Calculated properties

diamond cubic Si (Fd-3m), Ge on Si's site next to interstitial C, charge +1, spin 1/2, about Cs symmetry, nucleus: Si with 1 C at 1.77 Å and 2 Si at 2.29 Å, 1.77 Å from the atom with the most spin | PBEsol on HSE06 geometries (remark: sensitive to the k-mesh; rough, as it's sensitive to the k-mesh; the isotropic part lacks core polarization) | isotropic ²⁹Si hyperfine parameter A<sub>iso</sub>: 8.69 MHz | ²⁹Si dipolar hyperfine coupling T (A∥ = a<sub>iso</sub> + 2T): -0.04 MHz